{"compound": "Pd2Te2SeS", "space_group": "P3m1", "system": "P3m1 order with 38% unlike pairs", "method": "r2SCAN", "remark": "doubtful: it includes the strain energy of another functional's geometry", "ΔE relative to the P3m1 ordered structure (50% unlike pairs) [meV/atom]": 13.39}
{"compound": "NaLiS2", "space_group": "P-6m2", "method": "HSE03", "remark": "doubtful: it includes the strain energy of another functional's geometry", "ΔE relative to the P3m1 ordered structure (50% unlike pairs) [meV/atom]": 0.182}